Simulation summary

Formula  System  Method  Remark  Bader charge q_mol of the molecule [e]  Largest bond distance within the molecule [Å]  Δr_max of the host atoms [Å]  Energy cost of deforming the glass [eV]
non-crystalline SiO₂ of normal mass density from a bond-switching simulation  one CO2 molecule, at one cell's bottleneck, in a ring of 7 Si and 7 O atoms, centred 2.04 Å from the nearest atom of the undisturbed glass, closest contact C to O 2.38 Å, at the transition state  r²SCAN+rVV10  the glass is a bond-switching model  -0.04  1.170  0.51  0.55